Computed values

NiAs-type magnesium telluride, point defect P_{Te} | the study of a defect (r²SCAN+rVV10, against HSE06's band edges) | defect's formation energy in mid-gap, under the growth that favours it 0.64 eV
O9V2Zn4 (P2_1), point defect Na_{Zn} | the study of a defect (r²SCAN, against HSE06's band edges, with one trapped carrier's self-interaction removed) | defect's formation energy in mid-gap, under the growth that favours it 0.69 eV
CdMg3Te4 (P-43m), point defect H_{i} | the study of a defect (r²SCAN+rVV10, against HSE06's band edges) | defect's formation energy in mid-gap, under the growth that favours it 2.01 eV
chalcopyrite ZnGeP2 (I-42d), In on Zn's site | the study of a defect (r²SCAN, against HSE06's band edges) | defect's formation energy in mid-gap, under the growth that favours it 0.41 eV
Ge64Pd (R-3m), point defect Li_{i} | the study of a defect (r²SCAN, against HSE06's band edges) | defect's formation energy in mid-gap, under the growth that favours it 0.69 eV | interstitial's formation energy in mid-gap, from its element -0.08 eV
GaHgSbTe (R3m), point defect Ag_{i} | the study of a defect (r²SCAN+rVV10, against HSE06's band edges) | defect's formation energy in mid-gap, under the growth that favours it 0.69 eV | interstitial's formation energy in mid-gap, from its element 0.69 eV
As4MgSn2Zn (I-4), point defect Mn_{Sn} | the study of a defect (r²SCAN+rVV10, against HSE06's band edges) | defect's formation energy in mid-gap, under the growth that favours it 1.32 eV
HgZn3Te4 (Pmn21), Bi on Te's site | the study of a defect (r²SCAN+rVV10, against HSE06's band edges) | defect's formation energy in mid-gap, under the growth that favours it 1.44 eV | defect's formation energy in mid-gap on its cheapest site, under the growth that favours it 1.44 eV
BeZnSn2As4 (I-4), C on As's site | the study of a defect (r²SCAN, against HSE06's band edges) | defect's formation energy in mid-gap, under the growth that favours it 2.32 eV | defect's formation energy in mid-gap on its cheapest site, under the growth that favours it 2.32 eV
AgGaS5Zn3 (P1), point defect As_{S} | the study of a defect (r²SCAN, against HSE06's band edges) | defect's formation energy in mid-gap, under the growth that favours it 0.95 eV
As2Ge2Se5 (P-3m1), point defect Sn_{As} | the study of a defect (r²SCAN+rVV10, against HSE06's band edges) | defect's formation energy in mid-gap, under the growth that favours it -0.12 eV | defect's formation energy in mid-gap on its cheapest site, under the growth that favours it -0.12 eV
wurtzite-stannite Ag2HgS4Sn, point defect Cl_{i} | the study of a defect (r²SCAN+rVV10, against HSE06's band edges) | defect's formation energy in mid-gap, under the growth that favours it 1.55 eV | interstitial's formation energy in mid-gap, from its element 0.23 eV
sinoite (disilicon dinitride oxide), point defect Cl_{i} | the study of a defect (r²SCAN, against HSE06's band edges) | defect's formation energy in mid-gap, under the growth that favours it 2.79 eV | mid-gap cost of interstitial Cl from its element 1.41 eV
wurtzite carborundum, point defect In_{Si} | the study of a defect (r²SCAN, against HSE06's band edges, with one trapped carrier's self-interaction removed) | defect's formation energy in mid-gap, under the growth that favours it 3.05 eV
In4GeS4 (Pa-3), Mn on Ge's site | the study of a defect (r²SCAN, against HSE06's band edges) | defect's formation energy in mid-gap, under the growth that favours it 3.25 eV
AsBePSn (Cc), point defect Cd_{Sn} | the study of a defect (r²SCAN, against HSE06's band edges) | defect's formation energy in mid-gap, under the growth that favours it 0.92 eV
Al2GaP3 (Cc), point defect Ge_{P} | the study of a defect (r²SCAN, against HSE06's band edges, with one trapped carrier's self-interaction removed) | defect's formation energy in mid-gap, under the growth that favours it 1.11 eV | defect's formation energy in mid-gap on its cheapest site, under the growth that favours it 0.95 eV
AlAsCdSe (R3m), point defect As_{Se} | the study of a defect (r²SCAN+rVV10, against HSE06's band edges, with one trapped carrier's self-interaction removed) | defect's formation energy in mid-gap, under the growth that favours it 0.53 eV
Zn2Sn2SbP3 (C2), interstitial C | the study of a defect (r²SCAN+rVV10, against HSE06's band edges) | defect's formation energy in mid-gap, under the growth that favours it 4.04 eV | interstitial's formation energy in mid-gap, from its element 4.04 eV
delafossite copper aluminum dioxide (R-3m), point defect Fe_{i} | the study of a defect (r²SCAN, against HSE06's band edges) | defect's formation energy in mid-gap, under the growth that favours it 5.64 eV | interstitial's formation energy in mid-gap, from its element 4.05 eV
As3CaSrZn2 (C2/m), point defect Co_{i} | the study of a defect (r²SCAN, against HSE06's band edges) | defect's formation energy in mid-gap, under the growth that favours it 2.07 eV | interstitial's formation energy in mid-gap, from its element 1.31 eV
wurtzite-stannite Cu2HgGeS4 (Pmn21), interstitial P | the study of a defect (r²SCAN, against HSE06's band edges) | defect's formation energy in mid-gap, under the growth that favours it 2.11 eV | interstitial's formation energy in mid-gap, from its element 2.04 eV
Bi2O10Se3 (C2/c), point defect Sn_{Bi} | the study of a defect (r²SCAN, against HSE06's band edges) | defect's formation energy in mid-gap, under the growth that favours it 2.20 eV
MgZnSi2As4 (I-4), Cu on Zn's site | the study of a defect (r²SCAN, against HSE06's band edges, with one trapped carrier's self-interaction removed) | defect's formation energy in mid-gap, under the growth that favours it 0.06 eV | defect's formation energy in mid-gap on its cheapest site, under the growth that favours it 0.06 eV
CsNaO3Ti (Cmcm), point defect H_{i} | the study of a defect (r²SCAN, against HSE06's band edges) | defect's formation energy in mid-gap, under the growth that favours it 0.96 eV
AlInN2 (Pmc2_1), point defect Fe_{i} | the study of a defect (r²SCAN, against HSE06's band edges) | defect's formation energy in mid-gap, under the growth that favours it 3.10 eV | interstitial's formation energy in mid-gap, from its element 3.00 eV
GeO4Si (P3_121), point defect Ga_{i} | the study of a defect (r²SCAN, against HSE06's band edges) | defect's formation energy in mid-gap, under the growth that favours it 3.21 eV | interstitial's formation energy in mid-gap, from its element 2.08 eV
zincblende cadmium monosulfide, point defect Cu_{i} | the study of a defect (r²SCAN, against HSE06's band edges) | defect's formation energy in mid-gap, under the growth that favours it 0.56 eV | interstitial's formation energy in mid-gap, from its element 0.56 eV
AsS6Sb3 (Pmc2_1), point defect Si_{As} | the study of a defect (r²SCAN+rVV10, against HSE06's band edges) | defect's formation energy in mid-gap, under the growth that favours it 0.63 eV
BeCN2 (I-4m2), point defect Be_{i} | the study of a defect (r²SCAN, against HSE06's band edges) | defect's formation energy in mid-gap, under the growth that favours it 2.00 eV | interstitial's formation energy in mid-gap, from its element 0.03 eV
Mg4CdTe5 (P3m1), As on Te's site | the study of a defect (r²SCAN+rVV10, against HSE06's band edges, with one trapped carrier's self-interaction removed) | defect's formation energy in mid-gap, under the growth that favours it 0.46 eV
scheelite-type dysprosium orthoniobate, point defect H_{i} | the study of a defect (r²SCAN, against HSE06's band edges) | defect's formation energy in mid-gap, under the growth that favours it 0.92 eV